DFT results

According to transition-state theory on rev-vdW-DF2//r²SCAN+rVV10, Mo(CO)6 adsorbed on a full inhibitor layer of 1,2,4-triazole (bound by triazole + OH* → C2H2N3* + H2O; 3.4 per nm²), less one molecule per cell, on amorphous SiO2 with 4.1 OH/nm² (1.45 nm² periodic slab model) (remark: not checked against measurements; one patch of a glass that a learned potential made; the slab has a lower form; with estimated vibrations) has an Arrhenius activation energy of molecular desorption at 250 °C of 0.45 eV, a base-10 logarithm of the rate constant for desorption of the intact molecule in s⁻¹ at 150 °C of 11.1, a base-10 logarithm of the rate constant for desorption of the intact molecule in s⁻¹ at 250 °C of 12.1 and a base-10 logarithm of the rate constant for desorption of the intact molecule in s⁻¹ at 350 °C of 12.8.